With DFT-r2SCAN, we obtain for C on Si's site with added F near the interface of SiO2 on the polar faces of 4H-SiC (5.8 Å into the 4H-SiC from interface 1, the Si face, (0001), of 4H-SiC against SiO2) (remark: one site in one model; includes a wider rearrangement of the stack; the same calculation in HSE06 missed its lab check) a transition level above valence band of 4H-SiC (+3/+1) of 0.49 eV.

With TASK, we obtain for an F-containing O vacancy near the Al₂O₃ interface with the 4H-SiC(0001) face (0.8 Å from interface 1 on the amorphous Al₂O₃ side, Si-face (0001) 4H-SiC/Al₂O₃ interface) (remark: one site in one model; a metastable level in HSE06; includes a wider rearrangement of the stack; the same calculation in HSE06 missed its lab check) a transition level above valence band of 4H-SiC (0/-1) of 2.39 eV.